Computed values

With PBEsol+DMFT, we obtain for TiCo3Al2 (Cmmm) a maximum PM-phase persistent d-shell moment of 0.242 μB and a largest instantaneous d-electron local moment of 1.586 μB.

With PBEsol+DMFT, we obtain for Cr1 Mn1 Si2 Y1 (I-4m2, No. 119) a maximum PM-phase persistent d-shell moment of 1.925 μB and a largest instantaneous d-electron local moment of 2.600 μB.

With PBEsol+DMFT, we obtain for Co2 Hf2 In1 Ir2 Zn1 (P-4m2, No. 115) a maximum PM-phase persistent d-shell moment of 0.493 μB, a largest instantaneous d-electron local moment of 1.467 μB and a m*/m<sub>band</sub> of 1.747.

Calculations on the (100) surface of Ti5Te (Cmmm) (6.0 Å film) with PBEsol+DMFT yield a maximum PM-phase persistent d-shell moment of 0.431 μB, a largest instantaneous d-electron local moment of 1.764 μB and a m*/m<sub>band</sub> of 1.344.

Calculations on a neutral Sb vacancy (next to 3 Pt and 1 Sb) in MnPt3Sb8 (R-3) (24-atom cell) with PBEsol+DMFT (remark: not the ground state) yield a maximum PM-phase persistent d-shell moment of 3.097 μB and a largest instantaneous d-electron local moment of 3.307 μB.

Calculations on Co1 Fe1 Ni2 (P4/mmm, No. 123) with PBEsol+DMFT yield a maximum PM-phase persistent d-shell moment of 2.378 μB and a largest instantaneous d-electron local moment of 2.663 μB.

Calculations on fluorine on the sulfur site (F<sub>S</sub>) in 1T-VS<sub>2</sub> (5.56% F substitution) with PBEsol+DMFT yield a maximum PM-phase persistent d-shell moment of 0.695 μB and a largest instantaneous d-electron local moment of 1.907 μB.

Calculations on the (10-11) surface of Ti2Ta (P6/mmm) (4.5 Å film) with PBEsol+DMFT (remark: doubtful: the cells may differ in a second way, such as a distortion that only some of them made, so their differences needn't come from the stated change) yield a maximum PM-phase persistent d-shell moment of 0.338 μB.

With PBEsol+DMFT, we obtain for the Al1 Fe2 Si1(110) surface (P4/mmm, No. 123) (t<sub>film</sub> = 15.7 Å) a maximum PM-phase persistent d-shell moment of 1.027 μB, a largest instantaneous d-electron local moment of 1.916 μB and a m*/m<sub>band</sub> of 1.757.

Calculations on a neutral vacancy on the aluminum sublattice (VAl) (next to 4 Al and 8 Mn) in Ag1 Al3 Mn2 (P4/mmm, No. 123) (24 atoms per supercell) with PBEsol+DMFT yield a maximum PM-phase persistent d-shell moment of 2.728 μB and a largest instantaneous d-electron local moment of 3.077 μB.

With PBEsol+DMFT, we obtain for the Ni1 P2 Zr2(11-20) surface (P6<sub>3</sub>/mmc, No. 194) (t<sub>film</sub> = 3.7 Å) a maximum PM-phase persistent d-shell moment of 0.068 μB, a largest instantaneous d-electron local moment of 0.998 μB and a m*/m<sub>band</sub> of 1.087.

With PBEsol+DMFT, we obtain for the Ni3 Rh1(111) surface (Pm-3m, No. 221) (t<sub>film</sub> = 8.2 Å) a maximum PM-phase persistent d-shell moment of 0.437 μB, a largest instantaneous d-electron local moment of 1.236 μB and a m*/m<sub>band</sub> of 2.087.

Calculations on Cr5 Mg1 Se2 Te6 (R3m, No. 160) with PBEsol+DMFT yield a maximum PM-phase persistent d-shell moment of 4.422 μB and a largest instantaneous d-electron local moment of 4.497 μB.

Calculations on the Cr1 Hf1 N1(100) surface (P4/nmm, No. 129) (t<sub>film</sub> = 9.3 Å) with PBEsol+DMFT yield a maximum PM-phase persistent d-shell moment of 1.433 μB, a largest instantaneous d-electron local moment of 2.540 μB and a m*/m<sub>band</sub> of 1.852.

Calculations on cadmium on the palladium site (CdPd) in B2 MnPd (Pm-3m, No. 221) (on 1 of 16 sublattice sites) with PBEsol+DMFT (remark: not the ground state) yield a maximum PM-phase persistent d-shell moment of 3.973 μB and a largest instantaneous d-electron local moment of 4.049 μB.

With PBEsol+DMFT, we obtain for the (001) surface of MgTi4O8 (F-43m) (12.6 Å film) a maximum PM-phase persistent d-shell moment of 0.326 μB, a largest instantaneous d-electron local moment of 1.315 μB and a m*/m<sub>band</sub> of 1.496.